Simulation summary

| crystal | symmetry | case | functional | formation energy [eV/atom] |
|---|---|---|---|---|
| Sr3Fe2MoO9 | C2/m | - | r2SCAN+U | -2.52 |
| tetragonal BaCaScGaSnO3 | P4/nmm, tetragonal | - | DFT (r2SCAN) | -2.43 |
| trigonal hafnium(IV) telluride (HfTe2) | P-3c1, trigonal | - | r2SCAN+D4 | -0.97 |
| W2O3(BO3)2 | R-3c | - | DFT (r2SCAN) | -2.32 |
| tetragonal KTh2O2Te2Cl | P4/nmm, tetragonal | - | r2SCAN+rVV10 | -2.73 |
| EuHg7Zn8Se8S8 | R3m | - | r2SCAN+rVV10 | -0.63 |
| orthorhombic Rb5Ag42 | Cmmm, orthorhombic | - | r2SCAN+rVV10 | 0.04 |
| monoclinic Si4O7S2 | C2, monoclinic | - | DFT (r2SCAN) | -2.47 |
| tetragonal Li5InAs2Te | I-4m2, tetragonal | - | r2SCAN+rVV10 | -0.86 |
| orthorhombic Ba2C3 | Pnnm, orthorhombic | - | DFT (r2SCAN) | -0.14 |
| orthorhombic La6Rh5 | Pnnm, orthorhombic | - | DFT (r2SCAN) | -0.76 |
| MgCuGe | P4/nmm | - | DFT (r2SCAN) | -0.19 |
| orthorhombic Sc3SbTe2 | Immm, orthorhombic | - | r2SCAN+rVV10 | -1.27 |
| monoclinic Sc4ZrN4 | C2/m, monoclinic | - | DFT (r2SCAN) | -1.92 |
| tetragonal VGeSi | P4/nmm, tetragonal | - | DFT (r2SCAN) | -0.22 |
| rhombohedral PtTe | R-3m, rhombohedral | - | DFT (r2SCAN) | -0.38 |
| tetragonal VBO4 | I-4, tetragonal | - | DFT (r2SCAN) | -2.49 |
| tetragonal CsPd2Cu4P2 | P4/mmm, tetragonal | - | DFT (r2SCAN) | -0.28 |
| triclinic thallium(I) metavanadate (TlVO3) | P-1, triclinic | - | DFT (r2SCAN) | -2.10 |
| tetragonal Fe5GaB2 | I4/mcm, tetragonal | - | DFT (r2SCAN) | -0.16 |
| YScO3 | Ibca | - | hybrid DFT (HSE06) | -3.69 |
| CaCo2NiB2 | Cmmm | no spin | DFT (r2SCAN) | -0.26 |
| orthorhombic Sr3LaH9 | Pmma, orthorhombic | - | DFT (r2SCAN) | -0.63 |
| triclinic Cu2Ti5O11 | P1, triclinic | - | r2SCAN+U | -2.78 |
| NaThAgPo3 | Pnma | no spin | r2SCAN+rVV10 | -0.77 |
| orthorhombic Cs2SrBr4 | Cmce, orthorhombic | - | DFT (r2SCAN) | -2.21 |
| trigonal Ni4Co2O5(O2) | P-3m1, trigonal | - | r2SCAN+U | -1.08 |
| tetragonal RbIn31 | I4/mmm, tetragonal | - | DFT (r2SCAN) | 0.00 |
| monoclinic Ni16CoSi7O32 | Cm, monoclinic | - | r2SCAN+U | -1.91 |
| orthorhombic BaHfSe3 | Pnma, orthorhombic | - | r2SCAN+rVV10 | -1.91 |
| La3InHf5Se3S10 | C2/m | - | DFT (r2SCAN) | -1.91 |
| Li2Sn3O7 | C2 | - | r2SCAN+rVV10 | -2.00 |